First-principles data

Within r²SCAN, TiVRh6 (space group P4/mmm, tetragonal) is found to have a mean Bader charge (Ti) of 1.56 e, a mean Bader charge (V) of 1.30 e and a mean Bader charge (Rh) of -0.48 e.
Within r²SCAN, Ba2MgAu3Sn4 (space group P-4m2, tetragonal) is found to have a mean Bader charge (Ba) of 1.30 e, a mean Bader charge (Mg) of 1.47 e, a mean Bader charge (Au) of -1.08 e and a mean Bader charge (Sn) of -0.21 e.
CaScPt (space group Pnma, orthorhombic) was studied in r²SCAN, where its mean Bader charge (Ca) equals 1.34 e, its mean Bader charge (Sc) equals 1.44 e and its mean Bader charge (Pt) equals -2.78 e.
K2CdF4 (space group Pbam) was studied in r²SCAN, where its mean Bader charge (K) equals 0.89 e, its mean Bader charge (Cd) equals 1.47 e and its mean Bader charge (F) equals -0.81 e.
Within r2SCAN+rVV10, C8H9N3O3 (space group P21, monoclinic) is found to have a mean Bader charge (C) of 0.21 e, a mean Bader charge (H) of 0.21 e, a mean Bader charge (O) of -0.76 e and a mean Bader charge (N) of -0.44 e.
Within r²SCAN, Li4SrP2 (space group R-3m) is found to have a mean Bader charge (Li) of 0.85 e, a mean Bader charge (Sr) of 1.42 e and a mean Bader charge (P) of -2.42 e.
Dy3CuSiSe7 (space group P63, hexagonal) was studied in r²SCAN, where its mean Bader charge (Dy) equals 1.90 e, its mean Bader charge (Cu) equals 0.27 e, its mean Bader charge (Si) equals 2.24 e and its mean Bader charge (Se) equals -1.17 e.
orthorhombic Ba2SiO4 (space group Pnma) was studied in r²SCAN, where its mean Bader charge (Ba) equals 1.61 e, its mean Bader charge (Si) equals 3.28 e and its mean Bader charge (O) equals -1.62 e.
Ba2CePoO6 (space group R-3, rhombohedral) was studied in r²SCAN, where its mean Bader charge (Ba) equals 1.59 e, its mean Bader charge (Ce) equals 2.31 e, its mean Bader charge (Po) equals 2.37 e and its mean Bader charge (O) equals -1.31 e.
BaAgGe2 (space group Cmcm, orthorhombic) was studied in r²SCAN, where its mean Bader charge (Ba) equals 1.31 e, its mean Bader charge (Ag) equals -0.32 e and its mean Bader charge (Ge) equals -0.50 e.
Within r²SCAN, Gd2BiAuO6 (space group P-1, triclinic) is found to have a mean Bader charge (Gd) of 2.15 e, a mean Bader charge (Bi) of 1.97 e, a mean Bader charge (Au) of 1.11 e and a mean Bader charge (O) of -1.23 e.
EuPtIn (space group Pnma, orthorhombic) was studied in r²SCAN, where its mean Bader charge (Eu) equals 1.33 e, its mean Bader charge (Pt) equals -1.57 e and its mean Bader charge (In) equals 0.24 e.